Simulation summary

crystal, symmetry, method, remark, result
CaTiGe3, "P63/mmc, #194", DFT-r2SCAN, -, stiffness coefficient c11 155 GPa; stiffness coefficient c12 68.2 GPa; stiffness coefficient c13 45.8 GPa; stiffness coefficient c33 120 GPa; stiffness coefficient c44 41.1 GPa
BiCrTaO6, "Cmm2, #35", r²SCAN+U, -, Pugh's ratio B/G 2.23; longitudinal speed of sound 6.14 km/s; shear sound velocity 3.25 km/s; Debye velocity 3.64 km/s; Debye temperature TD 470 K; minimum lattice thermal conductivity 1.3 W m⁻¹ K⁻¹
Ni2InSbO6, "R3, #146", r²SCAN+U shifted to the HSE06 gap, -, direct absorption edge (α = 1 μm⁻¹) 3.60 eV; calculated onset–gap separation (E_onset − E_gap) 0.66 eV; direct absorption edge (α = 10 μm⁻¹) 4.63 eV; direct optical absorption coefficient α at λ = 589 nm 0.00 per μm; limiting efficiency of a 0.5-micrometre-thick solar cell based on the direct absorption spectrum 1.7 %
K2Pa(PO4)2, "P-3, #147", DFT-r2SCAN, -, net magnetization 0.052 T
La2RhAuCd4, Amm2, DFT-r2SCAN, -, real permittivity ε′ at 633 nm 6.7; imaginary part of the dielectric constant at a wavelength of 633 nm 21
Mg3InAl, "Pnma, #62", DFT-r2SCAN, -, In 5s partial density of states at the Fermi level per eV per In atom 0.072; In 5p partial density of states at the Fermi level per eV per In atom 0.46; Al 3p partial density of states at the Fermi level per eV per Al atom 0.39
Mg2Zr2Ag, "I4/mmm, #139", DFT-r2SCAN, -, Fermi-level density of states 0.64 per eV per atom
CaPb(BO3)2, R-3, DFT-r2SCAN, -, effective mass of electrons in the (001) plane 0.75 m₀; electron effective mass along the c axis 3.7 m₀
Sr5Al2Si7, C2/m, DFT-r2SCAN, -, plasma frequency 1.48 eV; RMS Fermi velocity 2.59 ×10⁵ m/s; bulk resistivity × electron mean free path 63.2 ×10⁻¹⁶ Ω m²; smallest intraband plasma frequency 1.22 eV; maximum Drude plasma frequency 1.69 eV; ρ × λ (best axis) 53.3 ×10⁻¹⁶ Ω m²
Mo2Br8Cl, "C2/m, #12", r²SCAN+U+rVV10, -, E(VB) − E(VB−1) in the spin channel of the valence-band maximum 0.26 eV
MnTeCl6, "C2/m, #12", r²SCAN+U+rVV10, -, electron effective mass along an axis tilted 3 degrees from [10−1] 0.38 m₀; electron effective mass along an axis tilted 5 degrees from [101] 5.7 m₀; effective electron mass in the b direction 15 m₀
GdMgPd, "P-62m, #189", DFT-r2SCAN, -, unscreened free-carrier plasma energy ħω_p 3.34 eV; minimum unscreened plasma energy over polarizations 2.84 eV; lowest plasmon frequency 11.42 eV; plasmonic quality factor −ε1/ε2 at 633 nm 0.61; solar absorptance αs (opaque) 37 %; VLT (10 nm film) 35 %
AgZnFeF6, "P-31c, #163", DFT-HSE06, -, calculated band gap 3.32 eV
pyrochlore Lu2Ru2O7, -, DFT-HSE06, -, calculated band gap 1.56 eV
HfTaFe4, "F-43m, #216", DFT-r2SCAN, -, colour parameter L* 82; CIE a* 0.00; yellowness (b*) 2; metric chroma C*ab 2
C10H6BrNO2, "P-1, #2", r²SCAN+rVV10, -, conduction-band density-of-states effective mass 5.5 m₀; effective density of states in the conduction band at room temperature 3.2e+20 cm⁻³; energy offset of the second conduction band from the first 0.14 eV; effective mass of holes 4.3 m₀; hole density-of-states effective mass 4.9 m₀; effective density of states in the valence band at room temperature 2.7e+20 cm⁻³
Ti6IrN, P-1, DFT-r2SCAN, -, G 83.3 GPa; modulus of elasticity 213 GPa; Poisson ratio (ν) 0.28; D_calc 6.90 g/cc; bulk modulus under hydrostatic loading 157 GPa; universal anisotropy index (5G_V/GR + KV/KR − 6) 0.45
LaNiHf2N4, "Cmcm, #63", DFT-r2SCAN, -, "Hf 5d orbital occupancy per atom 2.1; hafnium 5d band centre (filled states only, Fermi level at zero) -3.96 eV; N 2p orbital occupancy per atom 4.1; nitrogen 2p band centre (filled states only, Fermi level at zero) -3.86 eV"
CuInTiSe3, "Cmcm, #63", DFT-r2SCAN, -, K0 39 GPa
Sr2NiPt2, "Immm, #71", DFT-r2SCAN, -, average imaginary part of the interband relative permittivity (800–2500 nm) 24
Sc4AgS2, Cmcm, DFT-r2SCAN, -, real permittivity ε′ at 633 nm -1.3; imaginary part of the dielectric constant at a wavelength of 633 nm 11
K4Ge9O20, "I41/a, #88", DFT-r2SCAN, -, average electron effective mass 0.43 m₀
MoFe2 Laves phase, -, DFT-r2SCAN, -, Mo atomic magnetic moment μ(Mo) 0.15 Bohr magnetons
CoAl2Si2, "C2/m, #12", DFT-r2SCAN, "metallic, and in good metals electrons carry most of the heat", Pugh's ratio B/G 2.07; longitudinal speed of sound 7.42 km/s; shear sound velocity 4.03 km/s; Debye velocity 4.49 km/s; Debye temperature TD 556 K; minimum lattice thermal conductivity 1.5 W m⁻¹ K⁻¹
lanthanum oxide bromide, "P4/nmm, #129", DFT-r2SCAN, -, hole effective mass in the ab plane 1.8 m₀; effective mass of holes in the c direction 1.3 m₀
Zr2Fe2Ga, "P4/mbm, #127", DFT-r2SCAN, -, σ_abs/V for a small spherical nanoparticle in water at λ = 400–700 nm 13 μm²/μm³; σ_abs/V for a small spherical nanoparticle in water at λ = 700–1350 nm 4.8 μm²/μm³
Ba6NpO8, "Fm-3m, #225", DFT-r2SCAN, -, conduction-band density-of-states effective mass 1.6 m₀; effective density of states in the conduction band at room temperature 5e+19 cm⁻³; energy difference from the first conduction band to the next with the same spin 0.00 eV; effective mass of holes 26 m₀; hole density-of-states effective mass 15 m₀; effective density of states in the valence band at room temperature 1.4e+21 cm⁻³
Li4YNp3S8, "R-3m, #166", DFT-r2SCAN, -, net magnetization 0.41 T
Tl(H2S)(SH), "P-1, #2", r²SCAN+SOC, -, r2SCAN band gap with spin-orbit coupling 2.38 eV
Ba2AgCuTe2F2, P-4m2, DFT-HSE06, -, calculated minimum direct band gap 2.38 eV; calculated Eg (with SOC) 2.15 eV; calculated minimum direct band gap with spin-orbit coupling 2.15 eV
YbAl2Si2O8, "P-3c1, #165", DFT-r2SCAN, -, avg. Bader charge (Yb) 1.70 e; avg. Bader charge (Al) 2.58 e; avg. Bader charge (Si) 3.33 e; avg. Bader charge (O) -1.69 e
LiIn4Cl5, "I4/m, #87", r²SCAN+rVV10, -, average electron effective mass 0.28 m₀